amorphous SiO2 surface bearing 4.1 OH groups per nm², reaction O-H* + O-Ru(EtCp)* → (O)2Ru* + EtCpH (later ligand exchange; following O-H* + Ru(EtCp)(dmpd) → O-Ru(EtCp)* + Hdmpd; the grafted Ru is bonded to one O and one OH of the surface; dmpd = 2,4-dimethylpentadienyl), 1.45 nm² surface cell / RPBE//r²SCAN+rVV10 (remark: r2SCAN+rVV10 missed its lab check on barriers; a spin crossing wasn't calculated; may be largely strain; one patch of a glass that a learned potential made) / reaction barrier 1.00 eV / E_b,rev referenced to the adsorbed products 0.19 eV / energetic span of the reaction path, desorption included (largest rise from any state to a later one) 3.12 eV
zincblende indium monoarsenide (F-43m), B on the As site, BTE-RTA, T = 300 K, q = -2, n_def = 1e20 cm⁻³, carrier-phonon scattering not included / PBEsol (partly with r²SCAN force constants) + T-matrix and Boltzmann transport (remark: the same calculation in r2SCAN missed its lab check on dopants that give free carriers; the defect's scattering is probably a little low; the host's gap nearly or wholly closes in this functional) / upper cutoff frequency for 50% of the cumulative phonon thermal conductivity 0.93 THz / phonon mean free path ℓ at which the normalised accumulated κ is 50% 340 nm
Ru6 cluster on Ir(111), non-reacted adsorption configuration / r²SCAN+rVV10 (remark: this method missed its lab check; the program warned about an electronic state; its magnetic state differs between methods) / energy of the heaped or upright form less the flat-lying form 1.01 eV
InGaZnO4 in a low-density amorphous state at 5.24 g/cm³, O atom (bonded to 1 In and 2 Ga; 3.15 Å from the defect) at interstitial H (charge -1; as a hydroxyl; nearest metals Ga at 2.4 Å, Zn at 2.5 Å, Zn at 2.5 Å, In at 2.6 Å and In at 3.1 Å) / HSE06 on r²SCAN geometries (remark: such values missed their lab check; a learned potential made the glass; metals trap two of the electrons, and in HSE06 such forms are almost never as stable as charge +1; includes a lasting rearrangement of the glass) / C_Q (e²qQ/h) of ¹⁷O 4.51 MHz
Cl in place of O in a stack of (010) monoclinic HfO2 between (001) TiN electrodes, in m-HfO2, 10.3 Å from the outermost atomic plane of the electrode at interface 1, coordinated by 3 Hf, 9.4×10¹³ cm⁻² / r2SCAN (remark: one site in one model) / charge state at the electrode Fermi level 1 e / number of electrons transferred from the defect to the electrode (Bader) 0.44 / Bader charge of the Cl atom -0.69 e / shortest bond length of the Cl atom, to Hf 2.39 Å
amorphous In-Ga-Zn oxide (In:Ga:Zn = 1:2:1), O atom (bonded to 1 Ga and 2 Zn; 3.22 Å from the defect) at an O vacancy (charge +2; the missing O was bonded to 1 In and 2 Ga; nearest metals Ga at 2.1 Å, In at 2.4 Å, Ga at 2.5 Å, Ga at 3.2 Å and Ga at 3.4 Å) / r2SCAN (remark: such values missed their lab check; a learned potential made the glass) / C_Q (e²qQ/h) of ¹⁷O 3.85 MHz / EFG asymmetry parameter η 0.83
bare TiSi2 (C54) (001), reaction EtOH → OEt* + H* (by O-H scission; EtOH = ethanol), 1.57 nm² supercell, gas pressure 10 Pa / transition-state theory on rev-vdW-DF2//r²SCAN+rVV10 (remark: this method missed its lab check on sticking probabilities; other bonds change too; the slab has a lower form) / base-10 logarithm of the reverse rate coefficient in s⁻¹ at 250 °C 1.8
Si(111) surface capped with one H per outermost atom and then modified by adding HCl at an areal density of 1.7 nm⁻², recoil ejection of Cl from the surface, single trajectory, Cl bonded to 1 surface Si atom and 0.26 Å lower than the highest atom, given 4.911 eV of kinetic energy along the outward normal, 1.15 nm² supercell, T = 0 K / r²SCAN molecular dynamics / net upward shift of the chlorine atom 10.28 fs into the trajectory 0.51 Å / net upward shift of the chlorine atom 22.83 fs into the trajectory 1.04 Å / net upward shift of the chlorine atom 38.23 fs into the trajectory 1.55 Å / net upward shift of the chlorine atom 55.83 fs into the trajectory 2.01 Å / net upward shift of the chlorine atom 80.03 fs into the trajectory 2.51 Å
2L HfS2 with antiparallel AbC-AcB stacking order, +4% in-plane biaxial strain, sites labeled bottom to top, uppercase for anions and lowercase for cations / rev-vdW-DF2 with spin-orbit coupling (remark: not checked against measurements) / ⟨φ⟩_top − ⟨φ⟩_bottom (layer averages of the electrostatic potential at the atoms) -1.3 mV
isolated system of one neutral vanadium atom and one neutral iodine atom, energies in the center-of-mass system, classical scattering by the repulsive branch of the lowest state identified / scalar-relativistic CCSD(T) (remark: not checked against measurements) / momentum transfer cross-section σ_mt at a collision energy of 100 eV 4.77 Å² / momentum transfer cross-section σ_mt at a collision energy of 300 eV 2.92 Å² / momentum transfer cross-section σ_mt at a collision energy of 1000 eV 1.49 Å² / momentum transfer cross-section σ_mt at a collision energy of 3000 eV 0.770 Å²
slab model of the monoclinic ZrO2 (001) surface (P21/c, free-standing, 6 cation layers), 1 H2O(ads) per side per cell, cell area 27 Å² / r²SCAN on r²SCAN+rVV10 geometries (remark: not checked against measurements) / E_rel w.r.t. monoclinic P21/c bulk and H2O(g) at 0 K 114.1 meV per cation
gas-phase reaction SnMe3(NHMe) → SnHMe3 + HN=CH2 / transition-state theory on ωB97M-V//PBE0-D3(BJ) (remark: not checked against measurements) / lg(k∞/s⁻¹) at T = 200 °C -15.9 / lg(k∞/s⁻¹) at T = 300 °C -10.9 / lg(k∞/s⁻¹) at T = 400 °C -7.3